Computed values

Q: What does DD-r²SCAN give for Ge on Si's site next to interstitial Fe in diamond cubic Si [Fd-3m] (net spin 3 μB at charge +1 and 2 μB at charge 0) (remark: the pair isn't bound at some charges; such barriers missed their lab check, and real ones can be far lower)?
A: The activation barrier for capture of an electron at charge +1, Marcus model is 0.67 eV and the Marcus barrier for valence-band hole capture by the 0 charge state is 0.51 eV.

Q: What does DD-r²SCAN give for a vacancy on the In sublattice adjacent to a Ga atom occupying an In lattice site in cubic indium oxide (at In sites with 6 O neighbors (average 2.19 Å) and 6 O neighbors (average 2.19 Å), spin moment 1 μB in the -2 charge state and 0 μB in the -3 charge state, with the -3 charge state in a metastable structure) (remark: one charge is never the lowest (negative U); the host also self-traps holes; such barriers missed their lab check, and real ones can be far lower)?
A: The Marcus barrier for valence-band hole capture by the -3 charge state is 0.36 eV.

Task: estimate the HISS result for In on Ga's site next to interstitial N in wurtzite GaN [P63mc] (net spin 2 μB at charge +1 and 1 μB at charge 0, in a metastable form at charge 0) (remark: the pair isn't bound at some charges; other motions may carry the capture; such barriers missed their lab check, and real ones can be far lower).
Answer: activation barrier for capture of an electron at charge +1, Marcus model 0.09 eV

Task: estimate the HSE06 result for As on C's site next to interstitial H in C [Fd-3m] (net spin 1 μB at charge +1 and 0 μB at charge 0, in a metastable form at charge +1) (remark: the pair isn't bound at some charges; such barriers missed their lab check, and real ones can be far lower).
Answer: Marcus barrier for valence-band hole capture by the 0 charge state 1.34 eV

Q: What does DD-r²SCAN give for an interstitial H atom adjacent to a vacancy on the Si sublattice in zinc blende SiGe [F-43m, cubic] (ordered compound, not a random alloy, M_tot(q = 0) = 1 μB, M_tot(q = -1) = 2 μB) (remark: the spin is unsure; such barriers missed their lab check, and real ones can be far lower)?
A: The activation barrier for capture of an electron at charge 0, Marcus model is 0.65 eV and the Marcus barrier for valence-band hole capture by the -1 charge state is 0.16 eV.

Q: What does HISS give for an interstitial H atom adjacent to a Ta atom occupying a Hf lattice site in HZO [Pc, monoclinic] (total magnetization (μB): 0 for q = +2, 1 for q = +1) (remark: one charge is never the lowest (negative U); the pair isn't bound at some charges; such barriers missed their lab check, and real ones can be far lower)?
A: The activation barrier for capture of an electron at charge +2, Marcus model is 0.06 eV.

Q: What does r²SCAN give for an interstitial H atom adjacent to a P atom occupying a Si lattice site in alpha-quartz silica (total magnetization (μB): 0 for q = +2, 1 for q = +1) (remark: a lower electronic state was found; it has rearranged away from the named sites; one charge is never the lowest (negative U); the pair isn't bound at some charges; the carrier changes its orbital on the way; one vibration describes it poorly; from an extrapolated curve; such barriers missed their lab check, and real ones can be far lower)?
A: The activation barrier for capture of an electron at charge +2, Marcus model is 0.02 eV and the Marcus barrier for valence-band hole capture by the +1 charge state is 0.13 eV.

Q: What does DD-r²SCAN give for an Os atom occupying a Cd lattice site in cadmium telluride (total magnetization (μB): 0 for q = +2, 1 for q = +1) (remark: such barriers missed their lab check, and real ones can be far lower)?
A: The activation barrier for capture of an electron at charge +2, Marcus model is 0.87 eV, the classical hole-capture energy barrier from the crossing of the configuration-coordinate curves, initial charge +1 is 0.07 eV and the Marcus barrier for valence-band hole capture by the +1 charge state is 0.06 eV.

Q: What does HSE06 give for a Mn atom occupying a Zr lattice site in monoclinic zirconia [P2_1/c, monoclinic] (total magnetization (μB): 4 for q = -1, 5 for q = -2) (remark: other motions may carry the capture; the host also self-traps holes; such barriers missed their lab check, and real ones can be far lower)?
A: The Marcus barrier for valence-band hole capture by the -2 charge state is 0.25 eV.

Task: estimate the r²SCAN result for a F atom occupying a S lattice site in molybdenite (molybdenum disulfide) [P6_3/mmc, hexagonal] (total magnetization (μB): 0 for q = +1, 1 for q = 0) (remark: the carrier changes its orbital on the way; such barriers missed their lab check, and real ones can be far lower).
Answer: activation barrier for capture of an electron at charge +1, Marcus model 0.05 eV, classical hole-capture energy barrier from the crossing of the configuration-coordinate curves, initial charge 0 0.01 eV and Marcus barrier for valence-band hole capture by the 0 charge state 0.01 eV

Task: estimate the DD-r²SCAN result for an In atom occupying a Sn lattice site in tetragonal rutile tin dioxide (total magnetization (μB): 1 for q = 0, 0 for q = -1) (remark: from an extrapolated curve; such barriers missed their lab check, and real ones can be far lower).
Answer: activation barrier for capture of an electron at charge 0, Marcus model 0.44 eV, classical hole-capture energy barrier from the crossing of the configuration-coordinate curves, initial charge -1 0.00 eV and Marcus barrier for valence-band hole capture by the -1 charge state 0.00 eV

Task: estimate the r²SCAN result for Mg on Ge's site in α-quartz GeO2 [P3121] (net spin 4 μB at charge +2 and 3 μB at charge +1, in a metastable form at charge +2 and +1) (remark: the same atoms are lower as another defect; one charge would lose its carrier to a band; from an extrapolated curve; such barriers missed their lab check, and real ones can be far lower).
Answer: Marcus barrier for valence-band hole capture by the +1 charge state 0.42 eV

Q: What does HSE06 give for a Fe atom occupying an Al lattice site in rhombohedral lanthanum aluminate (total magnetization (μB): 5 for q = 0, 4 for q = -1) (remark: such barriers missed their lab check, and real ones can be far lower)?
A: The activation barrier for capture of an electron at charge 0, Marcus model is 0.15 eV, the classical hole-capture energy barrier from the crossing of the configuration-coordinate curves, initial charge -1 is 1.79 eV and the Marcus barrier for valence-band hole capture by the -1 charge state is 1.77 eV.

Q: What does HISS give for Si on N's site next to interstitial H in beta-Si3N4 [P63/m] (on the N site with 3 Si neighbours at a mean 1.74 Å, net spin 0 μB at charge +2 and 1 μB at charge +1, in a metastable form at charge +2) (remark: one charge is never the lowest (negative U); the pair isn't bound at some charges; such barriers missed their lab check, and real ones can be far lower)?
A: The activation barrier for capture of an electron at charge +2, Marcus model is 1.31 eV, the classical hole-capture energy barrier from the crossing of the configuration-coordinate curves, initial charge +1 is 0.04 eV and the Marcus barrier for valence-band hole capture by the +1 charge state is 0.01 eV.

Task: estimate the HISS result for a Co atom occupying an Al lattice site in α-alumina (total magnetic moment 0 μB for q = 0 and 1 μB for q = -1, metastable configuration at q = -1) (remark: a lower electronic state was found; such barriers missed their lab check, and real ones can be far lower).
Answer: activation barrier for capture of an electron at charge 0, Marcus model 2.09 eV, classical hole-capture energy barrier from the crossing of the configuration-coordinate curves, initial charge -1 1.20 eV and Marcus barrier for valence-band hole capture by the -1 charge state 1.02 eV

Q: What does DD-r²SCAN give for a Ge vacancy adjacent to a Ge vacancy in germanium (total magnetization (μB): 2 for q = -2, 1 for q = -3) (remark: the spin is unsure; a lower electronic state was found; less sure for a partly filled level; such barriers missed their lab check, and real ones can be far lower)?
A: The activation barrier for capture of an electron at charge -2, Marcus model is 0.25 eV and the Marcus barrier for valence-band hole capture by the -3 charge state is 1.06 eV.

Task: estimate the DD-r²SCAN result for Cu on Zn's site next to a vacancy of Zn in wurtzite ZnO [P63mc] (net spin 4 μB at charge +1 and 3 μB at charge 0) (remark: the spin is unsure; a lower electronic state was found; the carrier changes its orbital on the way; such barriers missed their lab check, and real ones can be far lower).
Answer: activation barrier for capture of an electron at charge +1, Marcus model 0.76 eV and Marcus barrier for valence-band hole capture by the 0 charge state 0.00 eV

Task: estimate the r²SCAN result for a P atom occupying an O lattice site in monoclinic gallium oxide (on the O site with 4 Ga neighbours at a mean 2.01 Å, and after taking an electron on the O site with 3 Ga neighbours at a mean 1.87 Å, net spin 0 μB at charge +7 and 1 μB at charge +6) (remark: it has rearranged away from the named sites; the same atoms are lower as another defect; one charge is never the lowest (negative U); an unsure charge correction; one vibration describes it poorly; the host also self-traps holes; from an extrapolated curve; such barriers missed their lab check, and real ones can be far lower).
Answer: Marcus barrier for valence-band hole capture by the +6 charge state 0.32 eV

Q: What does HSE06 give for a vanadium atom occupying a Ti lattice site in tetragonal strontium titanate (total magnetization (μB): 0 for q = +1, 1 for q = 0) (remark: the carrier changes its orbital on the way; depends on the cell's size; may include a distortion of the host itself; such barriers missed their lab check, and real ones can be far lower)?
A: The activation barrier for capture of an electron at charge +1, Marcus model is 0.01 eV, the classical hole-capture energy barrier from the crossing of the configuration-coordinate curves, initial charge 0 is 0.20 eV and the Marcus barrier for valence-band hole capture by the 0 charge state is 0.13 eV.

Task: estimate the DD-r²SCAN result for a Co atom occupying a B lattice site in zinc blende boron nitride (total magnetization (μB): 2 for q = 0, 3 for q = -1) (remark: such barriers missed their lab check, and real ones can be far lower).
Answer: Marcus barrier for valence-band hole capture by the -1 charge state 1.46 eV

Q: What does HISS give for a Fe atom occupying a Si lattice site in sinoite (disilicon dinitride oxide) (total magnetization (μB): 4 for q = 0, 5 for q = -1) (remark: such barriers missed their lab check, and real ones can be far lower)?
A: The Marcus barrier for valence-band hole capture by the -1 charge state is 0.05 eV.

Task: estimate the DD-r²SCAN result for Mg on Si's site next to Mg on Si's site in 4H-SiC [P63mc] (on the hexagonal site of Si and the quasi-cubic site of Si, net spin 2 μB at charge 0 and 3 μB at charge -1, in a metastable form at charge 0) (remark: may be a broken-symmetry spin state; the spin is unsure; such barriers missed their lab check, and real ones can be far lower).
Answer: Marcus barrier for valence-band hole capture by the -1 charge state 0.14 eV

Task: estimate the HISS result for the O self-interstitial adjacent to a Hf atom occupying an In lattice site in IGZO [P2/m, monoclinic] (ordered-cation cell, In site, coordination number 6 (O), d_avg = 2.19 Å, M = 0 μB (q = +1), M = 1 μB (q = 0), metastable at q = +1) (remark: a lower electronic state was found; one charge is never the lowest (negative U); from an extrapolated curve; such barriers missed their lab check, and real ones can be far lower).
Answer: activation barrier for capture of an electron at charge +1, Marcus model 0.44 eV and Marcus barrier for valence-band hole capture by the 0 charge state 0.01 eV

Task: estimate the r²SCAN result for an interstitial Fe atom in gallium arsenide (total magnetic moment 4 μB for q = +2 and 3 μB for q = +1, metastable configuration at q = +1) (remark: such barriers missed their lab check, and real ones can be far lower).
Answer: activation barrier for capture of an electron at charge +2, Marcus model 0.80 eV and Marcus barrier for valence-band hole capture by the +1 charge state 0.00 eV